Task: estimate the DFT-PBEsol result for tetragonal AsCu<sub>3</sub>S<sub>4</sub>.
Answer: average DOS within approximately ±0.4 eV of the Fermi level 0.271 states/eV per atom

Q: What does DFT-r2SCAN give for a neutral Ga vacancy (10-fold site) in Mg3Ag2Ga4Al2 [P-3m1] (44-atom cell)?
A: The average outward displacement of the defect's nearest neighbors is -0.099 Å and the maximum host-atom displacement is 0.516 Å.

Task: estimate the DFT-r2SCAN result for the (311) L12 GeNi<sub>3</sub> surface (4.3 Å slab).
Answer: mean nearest-neighbour (NN) spacing 2.340 Å, film thickness t from the outermost nuclear positions 3.369 Å and min. internuclear distance 2.316 Å

Q: What does PET-OMat-S (machine-learned potential) give for ordered WRu<sub>3</sub>Si<sub>0.5</sub>Ge<sub>1.5</sub> [I4mm]?
A: The ΔH<sub>f</sub> is -0.2 eV/atom.

Task: estimate the optB88-vdW result for a Ta<sub>Hf</sub> center in ordered Hf<sub>0.2</sub>Zr<sub>0.8</sub>Zn [P4/mmm] (1-in-4 replacement) (remark: doubtful: it includes the strain energy of another functional's geometry).
Answer: energy of substitution 1.1 eV

Task: estimate the DFT-HSE06 result for a Hf<sub>Sc</sub> center in scandium indium nitride ScIn<sub>2</sub>N<sub>3</sub> [P-3m1] (1-in-4 replacement).
Answer: calculated maximum gap around the Fermi energy 1.951 eV and calculated E<sub>LUMO</sub> − E<sub>HOMO</sub> 0.000 eV

Task: estimate the HSEsol result for a (100) film of NiHfAs2 (about 10 Å thick (on the ordered crystal's own axes), with Sb for the outermost As).
Answer: vacuum work function 4.4 eV

Task: estimate the DFT-r2SCAN result for a P<sub>S</sub> center in palladium indium sulfide Pd<sub>2</sub>InS<sub>3</sub> [P-3m1] (1-in-18 replacement).
Answer: energy of substitution 0.3 eV

Q: What does WC give for the yttrium zirconium nitride YZrN<sub>2</sub> [R-3m]?
A: The calculated energy band gap is 0.0 eV.

Task: estimate the DFT-HSE06 result for I substituting for Te (site 1 of 2) in NbMo3Se6Te2 [P3m1] (1 in 8).
Answer: average DOS within approximately ±0.4 eV of the Fermi level 0.265 states/eV per atom

Task: estimate the DFT-r2SCAN result for Pd substituting for Ni in Na2NiH4 [I4/mmm] (1 in 9).
Answer: energy of substitution -0.3 eV

Q: What does DFT-r2SCAN give for a Ge<sub>Hf</sub> (q = 0) center in GeHfO<sub>4</sub> [C2/c] (simulation box of 24 atoms)?
A: The average outward displacement of the defect's nearest neighbors is -0.035 Å and the maximum host-atom displacement is 0.199 Å.